Within r²SCAN, of the electrons alone, at long wavelengths, Tl2TiS3 (space group P2_1/m) is found to have an optical refractive index of 3.310 and a Δn of 0.320.
hexagonal Li2O2 (space group P63/mmc) was studied in r²SCAN, of the electrons alone, at long wavelengths, where its optical refractive index equals 1.696 and its Δn equals 0.303.